Simulation summary

| formula | space group | functional | result |
|---|---|---|---|
| AcAg2Bi2 | P4/nmm | r2SCAN+rVV10 | density 10.21 g/cm³; cohesive energy 3.44 eV/atom; states at Fermi level 0.224 per eV per atom |
| NaAgCdS2 | P3m1 | r2SCAN+rVV10 | density 4.81 g/cm³; energy above competing phases 26 meV/atom; cohesive energy 3.09 eV/atom |
| cubic perovskite AgMgF3 | Pm-3m | r²SCAN | density 5.25 g/cm³; energy above competing phases 15 meV/atom; cohesive energy 4.20 eV/atom |
| Co2AlGe | Fm-3m | r²SCAN | density 7.85 g/cm³; energy above competing phases 56 meV/atom; cohesive energy 4.50 eV/atom; states at Fermi level 0.27 per eV per atom |
| LaAg2Al3 | P6/mmm | r²SCAN | density 6.07 g/cm³; energy above competing phases -14 meV/atom; cohesive energy 3.82 eV/atom; states at Fermi level 0.29 per eV per atom |
| rock-salt MnN | Fm-3m | r²SCAN | density 6.23 g/cm³; energy above competing phases -97 meV/atom; cohesive energy 4.60 eV/atom; states at Fermi level 0.30 per eV per atom |
| Fe8Ga | R-3 | r²SCAN | density 8.00 g/cm³; energy above competing phases -3 meV/atom; cohesive energy 4.52 eV/atom; states at Fermi level 0.50 per eV per atom |
| cuspidine-type Gd4Ga2O9 | - | r²SCAN | density 6.98 g/cm³; energy above competing phases 27 meV/atom; cohesive energy 6.35 eV/atom |